{"compound": "the gas-phase ligand exchange Sc(Me-amd)Cp2 + SiH2Cl2 → ScCp2Cl + SiH2ClN(C(CH3)(NCH3))(CH3)", "system": "Me-amd: N,N'-dimethylacetamidinate", "method": "transition-state theory with Eckart tunneling on ωB97M-V//ωB97X-D3(BJ)", "remark": "not checked against measurements", "log₁₀ of the rate coefficient in cm³ molecule⁻¹ s⁻¹ at 100 °C in the high-pressure limit": -19.9, "log₁₀ of the rate coefficient in cm³ molecule⁻¹ s⁻¹ at 200 °C in the high-pressure limit": -19.4, "log₁₀ of the rate coefficient in cm³ molecule⁻¹ s⁻¹ at 300 °C in the high-pressure limit": -19.0, "log₁₀ of the rate coefficient in cm³ molecule⁻¹ s⁻¹ at 400 °C in the high-pressure limit": -18.8}
{"compound": "AlN", "system": "carbon substituting for aluminum (C_Al), charge 0, Cs symmetry, local vibrational mode: the 2nd highest of 3", "method": "HSE06 at r²SCAN's lattice", "harm. freq. [cm-1]": 1009}